formula, symmetry, case, method, remark, result, observed
Dy3Ga5O12, Ia-3d, -, BLYP, -, high-frequency dielectric constant ε_∞ 4.14, -
hexagonal CdS, -, cell and ions relaxed in r2SCAN+rVV10, DFT-PBEsol, "on the structure from r²SCAN+rVV10, of the electrons alone, at long wavelengths", refr. index 2.51; optical birefringence 0.0173, "refractive index 2.529 (wurtzite), size of the birefringence 0.023 (hexagonal, at 589 nm)"
zinc-blende GaP, -, -, r²SCANh, "of the electrons alone, at long wavelengths", refr. index 2.98; optical birefringence 0.000, refractive index 3.3 (at 650 nm)
minium (Pb3O4), -, at the r2SCAN geometry, G0W0@PBE, -, theoretical lowest direct bandgap 2.36 eV, -